Q: What does DFT (r2SCAN) give for the (001) surface of AgRu2(P2O7)2 in P-1 (ending in half a plane of AgRu over O)?
A: The Δz of surface Ru (positive away from the slab center) is -0.69 Å and the Δz of surface Ag (positive away from the slab center) is -0.45 Å.

Task: estimate the r2SCAN with HSE06 band edges result for interstitial W in zinc-blende GeSi in F-43m.
Answer: 0–0 transition energy for electron capture starting from charge state +1 0.73 eV, E_rel (e⁻ capture at q = +1) 0.10 eV, mean phonon energy of the q → q − 1 electron-capture transition with q = +1 31 meV, lower limit on the Huang–Rhys factor for electron capture by a center of charge +1 3.1, classical activation energy for non-radiative electron capture by a centre of charge +1 1.04 eV and emission peak energy for radiative electron capture in charge state +1 0.63 eV